compound & symmetry & method & remark & result \\
\hline
TcMo2Se4 & P-1 & r2SCAN+rVV10 & without scattering by electrons; metallic, and in good metals electrons carry most of the heat; the lattice part leaves out scattering by electrons, so may be too high & κ_lat along the a axis at 300 K from the phonon Boltzmann equation in r2SCAN 7.49 W/m-K; κL along b at 300 K (r2SCAN, phonon BTE) 6.85 W/m-K; lattice thermal conductivity along the c axis at 300 K (BTE, r2SCAN) 6.74 W/m-K; lattice contribution to the thermal conductivity at 300 K (directional average, single isotope per element, r2SCAN + BTE) 7.11 W/m-K; highest principal lattice thermal conductivity (LTC) at 300 K from an r2SCAN phonon BTE calculation 7.74 W/m-K \\
Zn2CdS3 & Cc & r²SCAN & - & κ_lat along the a axis at 300 K from the phonon Boltzmann equation in r2SCAN 11.09 W/m-K; κL along b at 300 K (r2SCAN, phonon BTE) 9.83 W/m-K; lattice thermal conductivity along the c axis at 300 K (BTE, r2SCAN) 10.74 W/m-K; κ-weighted median phonon MFP (r2SCAN, BTE, 300 K) 228.4 nm; lattice contribution to the thermal conductivity at 300 K (directional average, single isotope per element, r2SCAN + BTE) 10.85 W/m-K; four-phonon scattering rate of heat-carrying phonons normalized to their total rate at 300 K (Boltzmann equation, r2SCAN functional) 17.4 % \\
ZnLaPO & P4/nmm & r²SCAN & - & κ_lat along the a axis at 300 K from the phonon Boltzmann equation in r2SCAN 10.04 W/m-K; κL along b at 300 K (r2SCAN, phonon BTE) 10.04 W/m-K; lattice thermal conductivity along the c axis at 300 K (BTE, r2SCAN) 3.73 W/m-K; κ-weighted median phonon MFP (r2SCAN, BTE, 300 K) 30.1 nm; lattice contribution to the thermal conductivity at 300 K (directional average, single isotope per element, r2SCAN + BTE) 8.05 W/m-K; four-phonon scattering rate of heat-carrying phonons normalized to their total rate at 300 K (Boltzmann equation, r2SCAN functional) 6.8 % \\
ZrCaTeO6 & P312 & r²SCAN & - & κ_lat along the a axis at 300 K from the phonon Boltzmann equation in r2SCAN 7.07 W/m-K; κL along b at 300 K (r2SCAN, phonon BTE) 7.07 W/m-K; lattice thermal conductivity along the c axis at 300 K (BTE, r2SCAN) 3.85 W/m-K; κ-weighted median phonon MFP (r2SCAN, BTE, 300 K) 30.7 nm; lattice contribution to the thermal conductivity at 300 K (directional average, single isotope per element, r2SCAN + BTE) 6.07 W/m-K; four-phonon scattering rate of heat-carrying phonons normalized to their total rate at 300 K (Boltzmann equation, r2SCAN functional) 5.1 % \\
CdBe3S4 & R3m & r²SCAN & - & κ_lat along the a axis at 300 K from the phonon Boltzmann equation in r2SCAN 20.20 W/m-K; κL along b at 300 K (r2SCAN, phonon BTE) 20.20 W/m-K; lattice thermal conductivity along the c axis at 300 K (BTE, r2SCAN) 8.47 W/m-K; κ-weighted median phonon MFP (r2SCAN, BTE, 300 K) 28.9 nm; lattice contribution to the thermal conductivity at 300 K (directional average, single isotope per element, r2SCAN + BTE) 16.84 W/m-K; four-phonon scattering rate of heat-carrying phonons normalized to their total rate at 300 K (Boltzmann equation, r2SCAN functional) 9.8 % \\
dolomite-type BaTiB2O6 & - & r²SCAN & - & κ_lat along the a axis at 300 K from the phonon Boltzmann equation in r2SCAN 3.62 W/m-K; κL along b at 300 K (r2SCAN, phonon BTE) 3.62 W/m-K; lattice thermal conductivity along the c axis at 300 K (BTE, r2SCAN) 0.97 W/m-K; κ-weighted median phonon MFP (r2SCAN, BTE, 300 K) 2.2 nm; lattice contribution to the thermal conductivity at 300 K (directional average, single isotope per element, r2SCAN + BTE) 2.77 W/m-K; four-phonon scattering rate of heat-carrying phonons normalized to their total rate at 300 K (Boltzmann equation, r2SCAN functional) 21.7 % \\
Ga2HgGeAs4 & I-42m & r2SCAN+rVV10 & - & κ_lat along the a axis at 300 K from the phonon Boltzmann equation in r2SCAN 6.06 W/m-K; κL along b at 300 K (r2SCAN, phonon BTE) 6.06 W/m-K; lattice thermal conductivity along the c axis at 300 K (BTE, r2SCAN) 5.34 W/m-K; κ-weighted median phonon MFP (r2SCAN, BTE, 300 K) 53.0 nm; lattice contribution to the thermal conductivity at 300 K (directional average, single isotope per element, r2SCAN + BTE) 5.88 W/m-K; four-phonon scattering rate of heat-carrying phonons normalized to their total rate at 300 K (Boltzmann equation, r2SCAN functional) 17.4 % \\
SnZn3Cs2P4 & Cm & r2SCAN+rVV10 & - & κ_lat along the a axis at 300 K from the phonon Boltzmann equation in r2SCAN 1.30 W/m-K; κL along b at 300 K (r2SCAN, phonon BTE) 2.81 W/m-K; lattice thermal conductivity along the c axis at 300 K (BTE, r2SCAN) 2.05 W/m-K; κ-weighted median phonon MFP (r2SCAN, BTE, 300 K) 26.0 nm; lattice contribution to the thermal conductivity at 300 K (directional average, single isotope per element, r2SCAN + BTE) 2.03 W/m-K; four-phonon scattering rate of heat-carrying phonons normalized to their total rate at 300 K (Boltzmann equation, r2SCAN functional) 16.0 % \\